Computed values

At the TASK level, a missing O atom near the SiO2-on-Si3N4 interface (0.2 angstroms inside the Si3N4 (amorphous) from interface 1) (remark: one site in one model; the carrier is trapped on other atoms nearby; the same calculation in HSE06 missed its lab check) shows a transition level above valence band of amorphous Si3N4 (0/-1) of 3.08 eV.
According to DFT-HSE06, N-vacancy defect near the interface between Si3N4 and Si(001) (d = 0.1 Å into Si from interface 1, 3 bonded Si neighbours) (remark: one site in one model; this method missed its lab check) has a transition level above valence band of amorphous Si3N4 (0/-1) of 2.31 eV and a transition level below conduction band of amorphous Si3N4 (0/-1) of 2.13 eV.
According to DFT-HSE06, an N vacancy close to the Si3N4/Al0.25Ga0.75N interface for the two polar orientations of Al0.25Ga0.75N (3.4 Å into the amorphous Si3N4 from interface 1, the metal face, (0001), of Al0.25Ga0.75N against Si3N4, at a site bonded to 3 Si) (remark: one site in one model; includes a wider rearrangement of the stack; this method missed its lab check) has a transition level above valence band of amorphous Si3N4 (0/-1) of 2.37 eV and a transition level below conduction band of amorphous Si3N4 (0/-1) of 2.07 eV.